At the hybrid DFT (HSE06) level, K2NaNF6 in Fm-3m, #225 shows a theoretical band gap of 4.29 eV.